DFT results

## WMoSSe$_3$ (space group Cm), ultrathin sheet, 1 layer
GLLB-SC results
orientationally averaged effective hole mass (harmonic average): 0.503 m_0

## NbWSTe$_3$ (space group P3m1), neutral native tellurium interstitial (Te$_{\mathrm{i}}$), 24-atom cell, from the pure elements
PET-OMAD-S (machine-learned potential) results
remark: doubtful: it includes the strain energy of another functional's geometry
formation energy: 2.6 eV